DFT results

- Zn5Au in Cmmm: RPA@r2SCAN formation energy from the elements -0.09 eV atom⁻¹
- SnIn2FeO6 in R-3, spins ferromagnetic: DFT-PBEsol formation energy from the elements -1.41 eV atom⁻¹